Computed values

InMg₂SbO₆ [R3, No. 146] by G0W0 with the Bethe-Salpeter equation (from r²SCAN) (remark: estimated for the indirect exciton, with the direct one at 4.56 eV) → computed optical band gap (G0W0-BSE) 4.45 eV
SnIn₂ZnO₆ [Ibca, No. 73] by G0W0 with the Bethe-Salpeter equation (from r²SCAN) → computed optical band gap (G0W0-BSE) 2.80 eV, energy of the lowest-lying direct excitonic state at the G₀W₀+BSE level 2.80 eV, computed E_b of the optical-gap exciton 0.18 eV